Simulation summary

When Ge3 Mo2 Si5 W2 (No. 99) is calculated with GGA-PBEsol, the density of states N(E) averaged over approximately EF ± 0.4 eV is 0.172 states/eV per atom, the polycrystalline shear modulus in the Voigt-Reuss-Hill approximation is 177.7 GPa, the E_Hill is 415.7 GPa, the elastic stiffness c11 is 456.7 GPa, the elastic stiffness c12 is 60.34 GPa and the elastic stiffness c13 is 98.00 GPa.

We ran r²SCAN on Mo5Cu (P4/mmm) and found that its ρ × λ parallel to the c axis is 7.289 10⁻¹⁶ Ω m².

When ScInW2N6 (Pm) (-3% biaxial strain in the (100) plane, other dimensions held) is calculated with HSE06, the average nearest-neighbor distance is 1.888 Å, the shortest bond length from In to its first coordination sphere is 2.098 Å and the maximum distance from In to its first-shell neighbors is 2.436 Å.

We ran r²SCAN on Cl1 I3 Mg1 Rb2 (No. 71) (remark: without LO-TO splitting) and found that its highest Γ-point phonon frequency is 254 cm^-1.

When LaLuNb2S8 (I-4) is calculated with PET-OMAD-S (machine-learned potential), the mean atomic volume is 22.6 Å³/atom.

We ran HSE06 on Ga5 Ni1 Sc1 (No. 123) and found that its enthalpy of formation is -0.49 eV/atom.

When Sr2CuInO3S (P4/nmm) (+1.6% biaxial strain in the (001) plane) is calculated with SevenNet-0 (machine-learned potential), the strain energy is 3.806 meV per atom and the mean in-plane stress σ∥ (positive = tensile) is 2.248 GPa.

We ran Stillinger-Weber (force field) on HgZnSe2 (I-42d) (remark: without LO-TO splitting) and found that its highest Γ-point phonon frequency is 313 cm^-1.

We ran HSE06 on Sr2Ga3Al (P-6m2) and found that its mean atomic volume is 26.6 Å³/atom.

We ran PET-OMat-S (machine-learned potential) on Ta2ZrC3 (P4/nmm) and found that its enthalpy of formation is -0.73 eV/atom.

We ran r²SCAN on L10 NiFe (P4/mmm) (+1.5% uniaxial strain along [100]) and found that its lowest optical-branch frequency at the BZ center (negative for an imaginary mode) is 211.9 cm^-1.

We ran rev-vdW-DF2 on F5 Pd1 Rb2 (No. 123) (biaxial ε∥ = +2.4%, (100) plane) and found that its mean atomic volume is 20.4 Å³/atom.

When Cs1 Li1 Te1 (No. 187) is calculated with DD-PBE0, the calculated bandgap energy is 3.21 eV.

When B1 Mg3 N3 (No. 123) (P = 8 GPa) is calculated with GGA-PBEsol (remark: doubtful: the gap is so narrow that the bands may be crossed or inverted), the calculated lowest direct bandgap is 0.308 eV.

When Cd1 Cl4 Cu2 (No. 111) is calculated with r2SCAN+D3(BJ) (remark: doubtful), the low-frequency dielectric constant is 7.8.

We ran r²SCAN on YNiHgGe2 (I-4m2) (+2.25% biaxial strain in the (001) plane, other dimensions held) and found that its average nearest-neighbor distance is 2.662 Å, its shortest bond length from Hg to its first coordination sphere is 2.586 Å and its maximum distance from Hg to its first-shell neighbors is 2.586 Å.